the (100) CaNRhSi surface in P4/nmm (thickness t = 7.7 Å) was studied in rVV10 (remark: doubtful: it includes the strain energy of another functional's geometry), where its surface formation energy equals 1.44 J m-2.

Within r2SCAN, the (001) InNY2 surface in Cmcm (thickness t = 7.2 Å) is found to have a surface formation energy of 1.01 J m-2.

Within rev-vdW-DF2, the (001) Ag2Au5Pd2 surface in C2/m (thickness t = 8.1 Å) (remark: doubtful: it includes the strain energy of another functional's geometry) is found to have a surface formation energy of 1.38 J m-2.

the (010) O2PdRb2 surface in Immm (thickness t = 6.1 Å) was studied in LDA (remark: doubtful: it includes the strain energy of another functional's geometry), where its surface formation energy equals 0.58 J m-2.